crystal & symmetry & case & theory & remark & result \\
\hline
bare GaN(10-10) & - & band of the rock of CH3 bonded to N (the 2nd highest in wavenumber of 3 such; one mode per cell) at the reacting site after the step SiMe3(NMe2) → SiMe3* + NMe2*, 1.0 nm² cell & GGA-PBEsol & not checked against measurements; the product may have lower forms & IIR per cell (E ⊥ surface) 0.0 km/mol \\
O interstitial at SiO2/4H-SiC interfaces on the two polar faces & - & C-face 4H-SiC(000-1)/SiO2 interface 2, 4.9 Å on the 4H-SiC side, 1 C + 2 Si coordination for charge +2, 3 Si coordination for charge -2 & HSE & one site in one model & net spin magnetic moment in charge state 0 0.00 Bohr magnetons; closest-neighbor bond length of the O atom, to C, charge state 0 1.398 angstrom; net atomic charge on the O atom from IAO population analysis, charge state 0 -0.67 e \\
gas-phase dissociation La(OH)(OEt)2 → La(OH)(OEt) + OEt & - & - & ωB97M-V//ωB97X-D3(BJ) & not checked against measurements; a structure keeps a stray imaginary mode & BDE at 0 K 4.65 eV \\
Al3YN4 & Cm & Ba-on-Y substitution (Ba_Y), ordered alloy, elemental reference states for all atomic chemical potentials & rev-vdW-DF2 with HSE06 band edges & not checked against measurements & formation energy with the Fermi level at midgap 5.24 eV; defect charge state q (EF at midgap) -1 e \\
Ti-substituted Zn2SnO4 (P4122) (3.12% Zn-site substitution, [Ti] = 7.7×10²⁰ cm⁻³) & - & r2SCAN cell dimensions of the dopant-free crystal, periodic neutral dopants on 6-coordinate sites with O ligands, spin-orbit effects excluded & TASK on r2SCAN geometries & not checked against measurements; one dopant per cell can't show mixed charge states & no. of mobile electrons per dopant atom 1 \\
wurtzite beryllia & P6_3mc & Be vacancy (V_Be), spin magnetic moments of 1 and 0 μB in charge states -1 and -2, respectively & HSE & such values missed their lab check & E(q = -1, Req of q = -2) − E(q = -1, Req of q = -1) 0.92 eV; Huang–Rhys factor for lattice relaxation after the charge-state change -2 → -1, evaluated in charge state -1 8.9; effective mode energy in charge state -1, one-dimensional -1/-2 configuration coordinate 90 meV; E(q = -2, Req of q = -1) − E(q = -2, Req of q = -2) 1.31 eV; Huang–Rhys factor for lattice relaxation after the charge-state change -1 → -2, evaluated in charge state -2 11; effective mode energy in charge state -2, one-dimensional -1/-2 configuration coordinate 108 meV \\
aluminium nitride & - & Zr-on-Al substitution complexed with an Al vacancy (Zr_Al–V_Al), charge +1, spin 3/2, about Cs symmetry, nucleus: Al with 4 N at 1.87 to 1.88 Å, 1.87 Å from the atom with the most spin, mean of 2 alike & DD-PBE0 on HSE06 geometries & the ground state is unsure & N↑ − N↓ in the atom's Voronoi cell 0.001 electrons \\
V_O near the a-Al2O3/bixbyite-In2O3(001) interface & - & distance to interface 2 = 1.1 Å, in a-Al2O3, nearest neighbors 3 × Al, 1 × In & HISS & one site in one model; one charge is only metastable; a nearby site is lower; a lower state of another sort isn't counted; not converged with the cell's size; a charge may be bound only by the small cell; a lower structure may be missing; the same calculation in HSE06 missed its lab check & E(+2/+1) − EV in bixbyite In2O3 5.17 eV \\
Ge(110), with one H on each top Ge atom, after replacing 6.6 H per nm² by Cl & - & removal of one surface atom as GeCl2(g), 1.36 nm² cell & r2SCAN+rVV10 & not checked against measurements; an upper bound & removal energy at the easiest site found, with any ligands taken from the surface 2.83 eV \\
amorphous oxide of In and Ga in the atomic ratio 3:1 & - & In atom (bonded to 6 O; 3.01 Å from the defect) at an O vacancy holding two H (charge +2; as one H on metal and a hydroxyl; the missing O was bonded to 2 In and 2 Ga; nearest metals Ga at 1.8 Å, In at 2.4 Å, Ga at 2.4 Å, In at 2.4 Å and Ga at 3.4 Å) & r²SCAN & such values missed their lab check, which had only other elements; a learned potential made the glass; the sign means little, as η is near 1 & ¹¹⁵In NMR quadrupolar coupling parameter C_Q 341 MHz; asymmetry parameter of the nuclear quadrupole interaction 0.98 \\
AlAs (F-43m) with Si on 3.12% of the As sites (6.8×10²⁰ cm⁻³) & - & periodic array of neutral dopants, at the undoped r2SCAN lattice, no spin-orbit coupling & r²SCAN & not checked against measurements & energy shift of the top of the valence band on doping, with the cores of the host atoms lined up 0.160 eV; spectral weight retained by the valence band edge 85 %; Si contribution to the valence band maximum 9.6 %; ΔE_CBM (doped minus undoped, host cores aligned) 0.037 eV; retained spectral weight at the conduction band minimum (CBM) 99 %; atom-projected weight of Si at the conduction band edge EC 0.9 % \\
zinc(II) oxide & - & N-on-O substitution complexed with a Na-on-Zn substitution (N_O–Na_Zn), trigonal C_3v center, charge q = -1 & r²SCAN & - & interatomic distance d_N–Zn from the defect N, averaged over 3 adjacent Zn atoms 1.921 angstrom; total spin magnetic moment 1 Bohr magnetons \\